Simulation summary

compound  space group  method  volume [Å³/atom]
Ba3SiO  Pm-3m  r2SCAN meta-GGA  31.5